First-principles data

At the SCAN level, In5GaTeSe5 (space group Cm) shows an electron effective mass of 0.12 m₀.